Simulation summary

1. Cs3Bi2Cu3S6 [P2/c]: r2SCAN meta-GGA D$_{calc}$ 4.91 g/cm3, energy above the lowest-energy combination of other phases 72 meV per atom, atomization energy per atom 3.28 eV/atom
2. tetragonal Sc$_2$ReOs$_5$B$_2$ [P4/mbm, tetragonal]: r2SCAN meta-GGA D$_{calc}$ 15.37 g/cm3, atomization energy per atom 7.30 eV/atom, N(E$_F$) 0.525 per eV per atom
3. CuCoB2O5 [P21/c]: r2SCAN+U D$_{calc}$ 4.19 g/cm3, energy above the lowest-energy combination of other phases 78 meV per atom
4. WMo2N3 [Cm]: r2SCAN meta-GGA D$_{calc}$ 10.66 g/cm3, energy above the lowest-energy combination of other phases 44 meV per atom, atomization energy per atom 6.09 eV/atom, N(E$_F$) 0.11 per eV per atom